Calculated properties

r2SCAN+rVV10 predicts that a slab of Pca2_1 Hf0.5Zr0.5O2(001) in contact on both sides with the Si face of short-circuited CoSi2(001) electrodes (12 cation planes thick, ordered alloy, fluorite-type CoSi2 strained to fit the film, abrupt single-domain model, polarization counted from cubic fluorite, planes counted from the interface that the polarization points away from) (remark: not checked against measurements; the electrode is strained by up to 5.1%) has an out-of-plane polar cation-anion offset in cation plane 8 of 0.29 Å, an out-of-plane polar cation-anion offset in cation plane 9 of 0.29 Å, an out-of-plane polar cation-anion offset in cation plane 10 of 0.30 Å and an out-of-plane polar cation-anion offset in cation plane 11 of 0.28 Å.